DFT results

- Cu2O(100) with 5.6 bridging OH per nm² (a model of copper's native oxide) versus amorphous Si3N4 with 4.3 NH2 and 4.3 NH per nm², initial uptake of bis(acetylacetonato)dioxomolybdenum with no inhibitor, precursor supplied at 10 Pa: transition-state theory on rev-vdW-DF2//r2SCAN+rVV10 (no better than guessing on published processes) (remark: this method missed its lab check on sticking probabilities; first steps on ideal surfaces, not a film's selectivity; one patch of a glass that a learned potential made; the slab has a lower form; this approach missed its lab check on selectivity; uptake on Si3N4 may be too low; uptake on oxidised Cu may be too high) log₁₀(r(oxidised Cu)/r(Si3N4)), T = 150 °C 0.9, log₁₀(r(oxidised Cu)/r(Si3N4)), T = 250 °C 0.6, log₁₀(r(oxidised Cu)/r(Si3N4)), T = 350 °C 0.4